Computed values

MgZr2In3 (Cmmm, orthorhombic) by DFT (r2SCAN) => interband ε2 (0.5 eV) 28, interband ε2 (0.75 eV) 21, interband ε2 (1 eV) 21, interband ε2 (1.25 eV) 23, interband ε2 (1.5 eV) 20, interband ε2 (2 eV) 19
TiMo2GaC2 (P6_3/mmc, hexagonal) by DFT (r2SCAN) => interband ε2 (0.5 eV) 65, interband ε2 (0.75 eV) 23, interband ε2 (1 eV) 22, interband ε2 (1.25 eV) 29, interband ε2 (1.5 eV) 27, interband ε2 (2 eV) 20
La2Rh5Cu5 (Pmmm, orthorhombic) by DFT (r2SCAN) => interband ε2 (3 eV) 13, interband ε2 (5 eV) 6.4
SrMgNiGa (R3m, rhombohedral) by DFT (r2SCAN) => interband ε2 (0.5 eV) 58, interband ε2 (0.75 eV) 39, interband ε2 (1 eV) 28, interband ε2 (1.25 eV) 18, interband ε2 (1.5 eV) 8.8, interband ε2 (2 eV) 9.7
ZrPd9Ga2 (P4/mmm, tetragonal) by DFT (r2SCAN) => interband ε2 (3 eV) 13, interband ε2 (5 eV) 6.9
LaZn2GaGe (P4/nmm, tetragonal) by DFT (r2SCAN) => interband ε2 (3 eV) 20, interband ε2 (5 eV) 8.0
Sr4RhAu (P4/mmm) by DFT (r2SCAN) => interband ε2 (0.5 eV) 38, interband ε2 (0.75 eV) 33, interband ε2 (1 eV) 26, interband ε2 (1.25 eV) 24, interband ε2 (1.5 eV) 25, interband ε2 (2 eV) 12
Hf3Pt12In (P4/mmm, tetragonal) by DFT (r2SCAN) => interband ε2 (3 eV) 23, interband ε2 (5 eV) 9.7
LaPt2GaAl (I-4m2, tetragonal) by DFT (r2SCAN) => interband ε2 (0.5 eV) 63, interband ε2 (0.75 eV) 36, interband ε2 (1 eV) 24, interband ε2 (1.25 eV) 22, interband ε2 (1.5 eV) 22, interband ε2 (2 eV) 9.3
Y6PtS5 (C2/m) by DFT (r2SCAN) => interband ε2 (0.5 eV) 47, interband ε2 (0.75 eV) 38, interband ε2 (1 eV) 30, interband ε2 (1.25 eV) 24, interband ε2 (1.5 eV) 19, interband ε2 (2 eV) 10
CoRhAs (F-43m, cubic) by DFT (r2SCAN) => interband ε2 (3 eV) 11, interband ε2 (5 eV) 6.2
Sr2Ir4GaSi3 (P-4m2, tetragonal) by DFT (r2SCAN) => interband ε2 (0.5 eV) 54, interband ε2 (0.75 eV) 41, interband ε2 (1 eV) 36, interband ε2 (1.25 eV) 30, interband ε2 (1.5 eV) 21, interband ε2 (2 eV) 16
YFePt6 (P4/mmm, tetragonal) by DFT (r2SCAN) => interband ε2 (3 eV) 19, interband ε2 (5 eV) 8.5
Hf2RhAl3 (P63/mmc) by DFT (r2SCAN) => interband ε2 (0.5 eV) 49, interband ε2 (0.75 eV) 37, interband ε2 (1 eV) 33, interband ε2 (1.25 eV) 27, interband ε2 (1.5 eV) 23, interband ε2 (2 eV) 20
MgNbZnIn (Pmmm, orthorhombic) by DFT (r2SCAN) => interband ε2 (0.5 eV) 15, interband ε2 (0.75 eV) 9.4, interband ε2 (1 eV) 13, interband ε2 (1.25 eV) 15, interband ε2 (1.5 eV) 18, interband ε2 (2 eV) 17
HfAuGa (P-6m2, hexagonal) by DFT (r2SCAN) => interband ε2 (3 eV) 15, interband ε2 (5 eV) 10